DFT results

Calculations on an O atom (bonded to 3 In and 1 Zn; to 3 In without the defect; 3.89 Å from the defect) at interstitial H (charge -1; as a hydroxyl; nearest metals Ga at 2.3 Å, Ga at 2.4 Å, In at 2.8 Å, In at 2.8 Å and Zn at 2.9 Å) in amorphous In-Ga-Zn-O (In:Ga:Zn = 1:1:2) with HSE06 on r2SCAN geometries (remark: such values missed their lab check; a learned potential made the glass; it may ionize in a larger cell; metals trap two of the electrons, and in HSE06 such forms are almost never as stable as charge +1; includes a lasting rearrangement of the glass; the sign means little, as η is near 1) yield a ¹⁷O quadrupole coupling constant (C_Q) of 3.48 MHz.

With r2SCAN meta-GGA, we obtain for Rh on Ti's site in rhombohedral BaTiO3 [R3m] a minimum Rh–O interatomic distance in charge state +2 of 1.93 Å, a Rh off-site displacement, q = +2 of 0.13 Å, a minimum Rh–O interatomic distance in charge state +1 of 1.90 Å, a Rh off-site displacement, q = +1 of 0.11 Å, a minimum Rh–O interatomic distance in charge state 0 of 1.98 Å and a Rh off-site displacement, q = 0 of 0.11 Å.

Calculations on an oxygen dopant on a carbon site paired with a gallium dopant on a silicon site in 4H-SiC (4H polytype, charge 0, spin 1/2, on the hexagonal site of Si and the quasi-cubic site of C, about C1 symmetry, nucleus: Si with 4 C at 1.88 to 1.90 Å, 2.88 Å from the atom with the most spin) with HSE06 hybrid DFT (remark: the isotropic part lacks core polarization) yield a ²⁹Si HFC A_xx (principal value of smallest magnitude) of -49.1 MHz, a ²⁹Si hyperfine parameter A_2 (principal values ordered by magnitude) of -50.7 MHz and a ²⁹Si principal hyperfine coupling constant of largest magnitude of -56.0 MHz.

With HISS, we obtain for V_As near the interface of coherently strained In0.5Ga0.5As on InP(001) (6.6 Å into the In0.5Ga0.5As from interface 1, at a site bonded to 2 Ga + 2 In, Fermi level at the VBM of In0.5Ga0.5As, against grey As) (remark: one site in one model; the defect moves or rebonds away from this site; not converged with the cell's size; not checked against measurements) a ΔH_f (q = -3) of 6.85 eV.